Simulation summary

Crystal	Symmetry	Method	Result
Na2PmDyTe4	P2/m	r²SCAN+rVV10	mean electron mass 0.47 electron masses
BaSrF4	R-3m	r²SCAN	distance to the next valence band 0.00 eV
Tl4Y3PuSe8	R-3m	r²SCAN+rVV10 shifted to the HSE06 gap	calculated onset above band gap 0.90 eV; onset of direct absorption at 10 per μm 3.44 eV; direct absorption at 589 nm 0.10 per μm; efficiency of an ideal solar cell 0.5 μm thick by direct absorption 9.4 %
CaNi2Sn	R-3m	r²SCAN	field gradient Vzz (Ca) -3.76 ×10²¹ V/m²; field gradient's asymmetry (Ca) 0.00; quadrupole coupling size (Ca) 3.71 MHz; highest NQR line (Ca) 0.795 MHz; field gradient Vzz (Ni) 3.36 ×10²¹ V/m²; field gradient's asymmetry (Ni) 0.00